Calculated properties

HSE06 predicts that Y$_2$SiTe in R$\bar{3}$m has a calculated bandgap of 0.00 eV.
HSE06 predicts that AuTmBaTe$_3$ in Cmcm (remark: 4f levels left out) has a calculated bandgap of 1.17 eV.
HSE06 predicts that V3O4F2 in P-1 has a calculated bandgap of 1.07 eV.
HSE06 gives NbKTeO$_6$ in Ima2 a calculated bandgap of 4.15 eV.
HSE06 predicts that Ti$_2$HfTe$_4$ in C2/m has a calculated bandgap of 0.00 eV.
r²SCAN gives PuCuAsO in P4/nmm a calculated bandgap of 0.00 eV.
r²SCAN gives Ag$_3$PS$_3$ in P2$_1$/c a calculated bandgap of 1.66 eV.
HSE06 predicts that CoAcSr$_2$O$_5$ in I4/mcm has a calculated bandgap of 2.70 eV.
r²SCAN predicts that Pd$_4$LaSr$_3$ in P4/mmm has a calculated bandgap of 0.00 eV.
HSE06 predicts that CaSiP$_2$O$_8$ in C2/m has a calculated bandgap of 7.55 eV.
HSE06 gives PtPdBa$_4$I$_2$ in P2/m a calculated bandgap of 0.00 eV.
HSE06 predicts that Ir$_2$RhCo in I$\bar{4}$m2 has a calculated bandgap of 0.00 eV.
HSE06 gives FeLa$_2$RaS$_5$ in I4/mcm a calculated bandgap of 1.44 eV.
HSE06 predicts that MnMgLi$_2$Br$_6$ in R3 has a calculated bandgap of 4.82 eV.
HSE06 gives WTl$_2$CsBr$_8$ in P2/m a calculated bandgap of 0.21 eV.
HSE06 gives TlAsTeO$_6$ in P312 a calculated bandgap of 3.23 eV.
r²SCAN gives ordered FeRh$_2$In$_{0.5}$Al$_{0.5}$ in P4/mmm a calculated bandgap of 0.00 eV.
r²SCAN+U predicts that PdCeCsCl$_6$ in C2 has a calculated bandgap of 0.90 eV.
HSE06 gives Cu$_2$Fr$_3$Cl$_8$ in C2/m a calculated bandgap of 0.00 eV.
HSE06 gives NiInZrS3 in P-1 a calculated bandgap of 0.76 eV.
HSE06 predicts that IrZnSr$_3$O$_6$ in C2/c has a calculated bandgap of 1.41 eV.
r²SCAN+rVV10 predicts that C$_{18}$H$_{12}$F$_2$O$_6$ in P2$_1$/c has a calculated bandgap of 4.06 eV.
HSE06 gives Au$_2$Sr$_5$N$_2$ in C2/m a calculated bandgap of 0.00 eV.
HSE06 predicts that CrCu$_{13}$Si$_3$S$_{16}$ in P$\bar{4}$3n has a calculated bandgap of 0.00 eV.